{"formula": "Sn4BiTe5", "sg": "R-3m", "case": "V_Sn (q = 0) (site 1 of 2), 30-atom supercell, elemental reference states", "xc": "DFT-PBEsol", "remark": "doubtful: it relaxed to a cell whose proportions differ from the given one's by over 8%", "E_form [eV]": -0.29}
{"formula": "Ba2O", "sg": "P4/nmm", "case": "(100) surface, 10.1 Å thick", "xc": "PET-MAD-S 1.6 (machine-learned potential)", "E_surf [J/m2]": 0.26}
{"formula": "TiNbMo4Ru2", "sg": "R-3m", "case": "(11-20) surface, 4.4 Å thick", "xc": "DFT-PBEsol", "density of states N(E) averaged over approximately E_F ± 0.2 eV [states/eV per atom]": 1.122}
{"formula": "ordered Cs0.5Rb1.5TeCl4Br2", "sg": "P-4m2", "xc": "DFT-PBEsol", "average electronic part of the relative permittivity": 3.675, "direction-averaged n(0)": 1.917, "linear birefringence (e-ray index minus o-ray index)": 0.112}
{"formula": "Au2Ga5", "sg": "C2/c", "case": "(001) surface, 4.9 Å thick", "xc": "DFT-r2SCAN", "E_surf [J/m2]": 0.55}
{"formula": "MnCr2Se4", "sg": "P-1", "xc": "DFT-PBEsol", "largest single-site spin moment (m_max) [μ_B]": 3.882}
{"formula": "Cu2SnSSe2", "sg": "Cmc21", "xc": "PET-OMat-S (machine-learned potential)", "polycrystalline shear modulus in the Voigt-Reuss-Hill approximation [GPa]": 20.80, "Hill-averaged Young's modulus [GPa]": 55.73, "Poisson's ratio (Hill)": 0.340, "polycrystalline longitudinal sound velocity [km s⁻¹]": 4.027, "S-wave velocity of the polycrystalline material [km s⁻¹]": 1.984, "Debye temperature derived from elastic moduli [K]": 233.8}
{"formula": "Ca3ZnAl3Sn2", "sg": "P31m", "xc": "HISS", "density of states N(E) averaged over approximately E_F ± 0.4 eV [states/eV per atom]": 0.258}
{"formula": "BaGd2PdO5", "sg": "P4/mbm", "xc": "DFT-PBEsol", "magnetic moment [μ_B/atom]": 1.56}
{"formula": "AlSCl", "sg": "P21/m", "case": "Zn substituting for Al, 1 in 8", "xc": "DFT (LDA)", "M_tot per cell [μ_B]": 0.999, "largest single-site spin moment (m_max) [μ_B]": 0.246}
{"formula": "Ta2Ti", "sg": "P63/mmc", "xc": "DFT-r2SCAN", "density of states N(E) averaged over approximately E_F ± 0.4 eV [states/eV per atom]": 1.110}
{"formula": "ordered Mg0.125Cd0.125Hg0.75S", "sg": "P-42m", "xc": "DFT-HSE06", "computed widest band gap in the vicinity of the Fermi level [eV]": 1.046, "computed energy of the lowest unoccupied state relative to the highest occupied state [eV]": 1.046}
{"formula": "Sr6AuN", "sg": "C2/m", "case": "V_Sr (q = 0) (9-fold site), 32-atom supercell, elemental reference states", "xc": "DFT-PBEsol", "E_form [eV]": 1.27}
{"formula": "Rb2Au2SeTe", "sg": "Amm2", "case": "(010) surface, 10.5 Å film", "xc": "DFT (LDA)", "remark": "doubtful: it includes the strain energy of another functional's geometry", "E_surf [J/m2]": 0.24}
{"formula": "orthorhombic CsAgCl2", "case": "(001) surface, 11.1 Å thick", "xc": "revTPSS", "valence band maximum below the vacuum level [eV]": 5.43}
{"formula": "Ta6Co7", "sg": "R-3m", "xc": "DFT-r2SCAN", "density of states N(E) averaged over approximately E_F ± 0.4 eV [states/eV per atom]": 1.097}
{"formula": "V3Ru", "sg": "Cmcm", "case": "(001) surface, 6.3 Å thick", "xc": "HSE03", "vacuum work function [eV]": 4.75}
{"formula": "Co2NiAl", "sg": "P4/mmm", "xc": "DFT-r2SCAN", "density of states N(E) averaged over approximately E_F ± 0.4 eV [states/eV per atom]": 0.702, "spin polarisation of the electronic states near the Fermi level [%]": -60.82, "largest single-site spin moment (m_max) [μ_B]": 1.681}
{"formula": "ScTi2PtN", "sg": "I4/mcm", "xc": "PET-OMAD-S (machine-learned potential)", "frequency of the lowest Γ-point optical mode (negative values denote imaginary frequencies) [1/cm]": 78.80}
{"formula": "ordered Mg0.4Cd0.6Se", "sg": "I-4m2", "case": "As_Se (site 1 of 3), 1-in-25 replacement", "xc": "mBEEF", "remark": "doubtful: it includes the strain energy of another functional's geometry", "substitution energy [eV]": 2.38}
{"formula": "CoNi3Cu2", "sg": "Pmn21", "case": "(100) surface, 3.7 Å thick", "xc": "DFT-r2SCAN", "magnetic moment [μ_B/atom]": 0.70}
{"formula": "ordered AlTe0.25Se0.5S0.25", "sg": "P3m1", "case": "I_S, 1-in-4 replacement", "xc": "HSE03", "computed energy of the lowest unoccupied state relative to the highest occupied state [eV]": 0.000}
{"formula": "WSnS3Se", "sg": "Imm2", "xc": "DFT-r2SCAN", "lattice constant a [Å]": 6.958, "length of lattice vector b [Å]": 7.609, "lattice parameter c [Å]": 10.60, "crystal density [g/cc]": 5.655, "average distance from each atom to its closest neighbor [Å]": 2.439, "shortest interatomic distance [Å]": 2.304}
{"formula": "Ti7C2N5", "sg": "R-3m", "case": "P_N (site 3 of 3), P doping level: 5%", "xc": "DFT-r2SCAN", "lattice constant a [Å]": 3.032, "lattice parameter c [Å]": 52.03, "⟨d_NN⟩ (dopant site, 6-fold coordination) [Å]": 2.292, "atomic volume change ΔΩ/Ω_0 [%]": 2.103}
{"formula": "Ba3Zn4Ga2", "sg": "C2/m", "case": "V_Zn (q = 0) (next to 2 Ga and 1 Zn), 27-atom supercell, elemental reference states", "xc": "DFT-r2SCAN", "E_form [eV]": 0.76}
{"formula": "GdTaO4", "sg": "P2/c", "case": "Hf substituting for Ta, 12.5% Hf", "xc": "DFT-PBEsol", "M_tot per cell [μ_B]": 55, "largest single-site spin moment (m_max) [μ_B]": 6.864}
{"formula": "Co2PtNi8", "sg": "C2/m", "case": "(001) surface, 5.4 Å thick", "xc": "BEEF-vdW", "remark": "doubtful: it includes the strain energy of another functional's geometry", "E_surf [J/m2]": 2.44}
{"formula": "InGaZnO4", "sg": "R3m", "case": "Fe_Ga, 1-in-7 replacement", "xc": "r2SCAN-L", "remark": "doubtful: it includes the strain energy of another functional's geometry", "substitution energy [eV]": 2.21}
{"formula": "Sr3Bi2", "sg": "R-3c", "xc": "MACE-MPA-0 (machine-learned potential)", "compression modulus [GPa]": 23}
{"formula": "CrIr2Rh", "sg": "Ama2", "xc": "r2SCAN-L", "density of states N(E) averaged over approximately E_F ± 0.2 eV [states/eV per atom]": 0.844, "spin polarisation of the electronic states near the Fermi level [%]": 40.13, "largest single-site spin moment (m_max) [μ_B]": 1.547}
{"formula": "Y4Ga2O", "sg": "I4/mmm", "xc": "DFT-r2SCAN", "formation enthalpy [eV per atom]": -1.34}
{"formula": "NaAuO2", "sg": "Cmcm", "xc": "evGW0@r2SCAN", "computed widest band gap in the vicinity of the Fermi level [eV]": 3.486, "computed energy of the lowest unoccupied state relative to the highest occupied state [eV]": 3.486}